DFT results

| crystal | symmetry | system | experiment | functional | remark | me* [m₀] |
|---|---|---|---|---|---|---|
| ScInS2 | R-3m | - | - | SCAN+rVV10 | - | 0.87 |
| Cs2Li2NiPdSe4 | Pmm2 | - | - | PBEsol | - | 0.64 |
| zirconium molybdate | C2/m | uniaxially strained by +0.8% along [001] | - | r²SCAN | - | 1.01 |
| carbon diselenide | P4_2/mnm | +0.75% shear deformation between [110] and [001] | - | HSE06+D3 | - | 1.23 |
| PbHg2ZnTe4 | R3m | - | - | SOGGA | - | 0.08 |
| Ba2CdS3 | P-3m1 | - | - | GLLB-SC | - | 0.36 |
| Cu2Ga4S6IBr | P1 | under 4.5 GPa pressure | - | r²SCAN | doubtful | 0.29 |
| face-centered cubic argon | - | under 6 GPa pressure | Ar (solid, Fm-3m) at ambient pressure: electron mass 0.5 m_e (from Wannier series of Xe impurity, impurity exciton spectra) | LDA | - | 0.43 |
| CsHg2AlTe4 | I222 | - | - | PBEsol+D3(BJ) | doubtful: it relaxed to a cell whose proportions differ from the given one's by over 8% | 0.16 |
| BSiSbN4 | R3 | - | - | r²SCAN | - | 0.64 |
| chloranil (C6Cl4O2) | - | +0.75% (001) biaxial strain | - | rVV10 | doubtful | 3.61 |
| C2H8N2 | P2_1/c | under 3 GPa pressure | - | TASK | - | 0.60 |
| C14H8Te2 | P2_1/c | - | - | LDA | - | 1.80 |
| Ca4SnTe5 | I4/mmm | under 1.5 GPa pressure | - | r²SCAN | - | 0.14 |
| Cs2Rb2HgSb2 | R-3m | +1% (0001) biaxial strain | - | PBEsol | - | 0.27 |
| Ba3SrPb2O6 | P-3m1 | - | - | PBEsol | - | 0.53 |